First-principles data

r²SCAN predicts that the (10-11) face of BaZnGe (space group P63/mmc, no. 194) (Ba-terminated, with Zn beneath) has an electron work function of 2.10 eV.
r²SCAN+rVV10 predicts that the (100) face of ordered Mg0.5Cd0.5Te0.75Se0.25 (space group C2, no. 5) (terminated by Cd (out of MgCd), with 2 Te, MgCd and TeSe beneath, from the bulk band edges) has a CBM depth below vacuum of 3.74 eV.